Calculated properties

At the PBEsol level, CuAcSeO6 [P312] (in the AcCuTeO6 lattice) (remark: doubtful: two programs disagree under PBEsol) shows a computed Eg of 0.3 eV. According to HSE06, Cu3Ni2Ag [P6/mmm] has a computed Eg of 0.0 eV. In the lab, GaAs0.25Sb0.75 (alloy, F-43m) shows a band gap of 0.68 eV (polycrystal, 300 K, optical). At the PBEsol+D3(BJ) level, ordered GaAs0.25Sb0.75 [Pmm2] shows a computed Eg of 0.0 eV. According to HSE06, RbLiCl2 [P4/nmm] (+1.6% uniaxial strain along [001]) has a computed Eg of 6.0 eV. According to HSE12s, CrV3Hf2 [R-3m] has a computed Eg of 0.0 eV. In the lab, BaTiO3 (P4mm) shows a band gap of 3.1 eV (bulk). At the HSE06 level, BaTiO3 [P21/m] shows a computed Eg of 5.6 eV. According to r2SCAN, GaAlIn2Se6 [P1] (P = 2 GPa) has a computed Eg of 1.5 eV. According to TPSSh, AlBAs2 [P-4m2] (-0.8% [001] uniaxial strain) has a computed Eg of 1.3 eV. According to HSE06, PtNiPd4Ru2Ge4 [I-42m] has a computed Eg of 0.0 eV. At the HSE06 level, Ag2In2GeO6 [C2/m] shows a computed Eg of 2.0 eV. According to RS-DDH, Zn2Cd2SSe3 [Amm2] has a computed Eg of 2.0 eV. At the PBEsol level, ZnMgLi2N2 [R3m] (sheared by +1.5% between the [11-20] and [1-100] axes) shows a computed Eg of 1.4 eV. According to M11, AlIrRuTi [F-43m] has a computed Eg of 5.0 eV. At the r2SCAN level, SnPtSeS2 [C2/m] shows a computed Eg of 1.3 eV. According to HSE06, TeOBr2I2 [C2/m] has a computed Eg of 0.0 eV. At the HSE12 level, Mg2ZrCu [P4/mmm] shows a computed Eg of 0.0 eV. According to r²SCAN+D4+SOC, Zn2CaSrCl8 [I-4] has a computed Eg of 5.1 eV. At the HSE06 level, BiRhS [P213] shows a computed Eg of 0.9 eV. According to HSE06, AlGaScN3 [I4mm] (P = 5 GPa) has a computed Eg of 1.9 eV. In the lab, unstrained HgO (montroydite, Pnma) shows a band gap of 1.9 eV. According to HSE06+D3, montroydite (HgO) [Pnma] (+2% biaxial strain in the (001) plane, other dimensions held) has a computed Eg of 2.6 eV. At the AM05 level, In3Al2AsSb4 [R3m] (at 2 GPa) shows a computed Eg of 0.0 eV. According to AM05, AlPS4 [I-4] has a computed Eg of 2.4 eV. At the HSE06 level, VMoSi [P4/nmm] shows a computed Eg of 0.0 eV. According to HSE06, GaTi5 [Cmmm] (+3% [001] uniaxial strain) has a computed Eg of 0.0 eV. At the HISS level, AlNi2Fe2 [R-3m] shows a computed Eg of 0.0 eV. According to HSE06, GaAlN2 [R-3m] (+0.8% uniaxial strain along [11-20]) has a computed Eg of 3.6 eV. According to GLLB-SC, RhLiRbCsBr6 [P3m1] (-1.5% (11-20) biaxial strain) has a computed Eg of 2.7 eV. According to HSEsol, Nb2Zr2CN [P2/m] (in the Zr2Mo2CN lattice) has a computed Eg of 0.0 eV. According to AM05, Ba4N2HI [R-3m] (+0.75% [0001] uniaxial strain) has a computed Eg of 1.3 eV. At the HSE06 level, TaZrP [P-62m] shows a computed Eg of 0.0 eV. According to vdW-DF-C09, MgCs2I4 [I4/mmm] has a computed Eg of 2.6 eV. At the TPSS level, Ag6SbAsO8 [P23] shows a computed Eg of 0.0 eV.